DFT results

Task: estimate the r2SCAN+rVV10 result for one Hf atom on a substrate-free InSe single layer with an isolated Se vacancy in the uppermost Se plane (remark: not checked against measurements; may not be converged; the atom pulls one of the sheet's from its place; a trap on the path costs more to leave; the highest hop lies on one face, not in the crossing).
Answer: activation energy for passing through the sheet from above, starting from the landing site 0.38 eV and E_a for penetration of the sheet from below, from the landing site 0.79 eV

Q: What does rev-vdW-DF2 on r2SCAN+rVV10 geometries give for one Sn atom on a free-standing 1H-MoTe₂ monolayer with a top-bottom Te vacancy pair at the closest possible separation (remark: not checked against measurements; leaving the opening costs more)?
A: The through-sheet diffusion barrier from where the atom lands is 0.62 eV.

Q: What does rev-vdW-DF2 on r2SCAN+rVV10 geometries give for one Li atom on a free-standing trigonal-prismatic (1H) MoS₂ monolayer with two adjacent S top-bottom pairs missing (remark: not checked against measurements)?
A: The through-sheet diffusion barrier from where the atom lands is 2.52 eV.

Task: estimate the HSE06+rVV10 on r2SCAN+rVV10 geometries result for a single potassium atom on free-standing graphene with a V2(555-777) defect (remark: not checked against measurements).
Answer: through-sheet diffusion barrier from where the atom lands 12.34 eV

Q: What does r2SCAN+rVV10 give for one Ag atom on substrate-free monolayer 1H-WS₂ with an isolated O_S point defect in the top S sublayer (remark: not checked against measurements)?
A: The activation energy for passing through the sheet from above, starting from the landing site is 7.11 eV and the E_a for penetration of the sheet from below, from the landing site is 7.05 eV.

Q: What does r2SCAN+rVV10 give for one Mo atom on free-standing monolayer 1H-MoS2 with Nb in place of one Mo (remark: not checked against measurements; a trap on the path costs more to leave; assumes that the spin changes freely)?
A: The through-sheet diffusion barrier from where the atom lands is 3.05 eV.

Q: What does r2SCAN+rVV10 give for single Re atom on suspended graphene with one C vacancy and N substituted at all 3 rim sites (remark: not checked against measurements; a trap on the path costs more to leave; leaving the opening costs more)?
A: The through-sheet diffusion barrier from where the atom lands is 2.35 eV.

Q: What does HSE06+rVV10 on r2SCAN+rVV10 geometries give for one Cu atom on substrate-free monolayer 1H-WSe₂ with an isolated O_Se point defect in the top Se sublayer (remark: not checked against measurements)?
A: The activation energy for passing through the sheet from above, starting from the landing site is 2.68 eV and the E_a for penetration of the sheet from below, from the landing site is 2.65 eV.

Task: estimate the HSE06+rVV10 on r2SCAN+rVV10 geometries result for single hafnium adatom on suspended monolayer PtSe₂ (1T polytype) without defects (remark: not checked against measurements; may not be converged).
Answer: through-sheet diffusion barrier from where the atom lands 1.63 eV

Q: What does HSE06+rVV10 on r2SCAN+rVV10 geometries give for one Sb atom on a substrate-free 1H-WSe₂ single layer with an isolated Se vacancy in the upper atomic plane of Se (remark: not checked against measurements)?
A: The activation energy for passing through the sheet from above, starting from the landing site is 6.46 eV and the E_a for penetration of the sheet from below, from the landing site is 3.01 eV.

Q: What does HSE06+rVV10 on r2SCAN+rVV10 geometries give for one Mn atom on free-standing pristine monolayer 1H-MoSe2 (remark: not checked against measurements; assumes that the spin changes freely)?
A: The through-sheet diffusion barrier from where the atom lands is 1.53 eV.

Task: estimate the HSE06+rVV10 on r2SCAN+rVV10 geometries result for a single chromium atom on free-standing graphene with a V2(555-777) defect (remark: not checked against measurements; assumes that the spin changes freely).
Answer: through-sheet diffusion barrier from where the atom lands 4.04 eV

Task: estimate the RPBE on r2SCAN+rVV10 geometries result for one Mo atom on free-standing monolayer 1H-WS2 with a vacancy of one W and all its six S neighbours (remark: not checked against measurements; the empty opening is metastable; assumes that the spin changes freely; leaving the opening costs more).
Answer: through-sheet diffusion barrier from where the atom lands 0.42 eV

Task: estimate the RPBE on r2SCAN+rVV10 geometries result for one Fe atom on suspended single-layer 1H-WS₂ with a pair of neighbouring V_S in the upper face (remark: not checked against measurements).
Answer: activation energy for passing through the sheet from above, starting from the landing site 3.71 eV and E_a for penetration of the sheet from below, from the landing site 1.95 eV

Task: estimate the r2SCAN+rVV10 result for In adatom on freestanding h-BN (monolayer) with a four-atom pore, made by removing one N and its three neighbours, with all 6 rim atoms replaced by O (remark: not checked against measurements).
Answer: through-sheet diffusion barrier from where the atom lands 0.85 eV

Task: estimate the RPBE on r2SCAN+rVV10 geometries result for an Ca atom adsorbed on divacancy-defective free-standing graphene (remark: not checked against measurements).
Answer: through-sheet diffusion barrier from where the atom lands 3.51 eV

Q: What does r2SCAN+rVV10 give for Bi adatom on free-standing 1H-WS₂ monolayer with a WS_6 vacancy, one W removed with all six nearest S (remark: not checked against measurements; the empty opening is metastable; the atom falls into the opening, which then holds it; leaving the opening costs more)?
A: The through-sheet diffusion barrier from where the atom lands is 0.00 eV.

Task: estimate the r2SCAN+rVV10 result for one Ti atom on free-standing monolayer h-BN with a six-atom hole (one ring) (remark: not checked against measurements; the atom falls into the opening, which then holds it; leaving the opening costs more).
Answer: through-sheet diffusion barrier from where the atom lands 0.00 eV

Q: What does RPBE on r2SCAN+rVV10 geometries give for one Ag atom on free-standing pristine monolayer 1T-ZrS2 (remark: not checked against measurements; may not be converged)?
A: The through-sheet diffusion barrier from where the atom lands is 2.80 eV.

Q: What does RPBE on rev-vdW-DF2 geometries give for one Sb atom on a free-standing pristine TaS₂ monolayer with the trigonal prismatic 1H structure (remark: not checked against measurements)?
A: The through-sheet diffusion barrier from where the atom lands is 4.99 eV.

Q: What does HSE06+rVV10 on r2SCAN+rVV10 geometries give for lone W atom on a substrate-free h-BN monolayer having a single vacancy at an N site (remark: not checked against measurements; assumes that the spin changes freely; leaving the opening costs more)?
A: The activation energy for passing through the sheet from above, starting from the landing site is 2.75 eV and the E_a for penetration of the sheet from below, from the landing site is 2.75 eV.

Q: What does rev-vdW-DF2 on r2SCAN+rVV10 geometries give for isolated Ag atom on defective free-standing ML 1T-HfSe₂ (one V_Se, upper Se sublayer) (remark: not checked against measurements)?
A: The activation energy for passing through the sheet from above, starting from the landing site is 2.28 eV and the E_a for penetration of the sheet from below, from the landing site is 0.43 eV.

Q: What does RPBE on r2SCAN+rVV10 geometries give for one Li adatom on Stone-Wales-defective free-standing graphene (remark: not checked against measurements)?
A: The through-sheet diffusion barrier from where the atom lands is 3.26 eV.

Task: estimate the RPBE on r2SCAN+rVV10 geometries result for one Au atom on substrate-free monolayer 1H-MoTe₂ with an isolated O_Te point defect in the top Te sublayer (remark: not checked against measurements).
Answer: activation energy for passing through the sheet from above, starting from the landing site 1.92 eV and E_a for penetration of the sheet from below, from the landing site 2.00 eV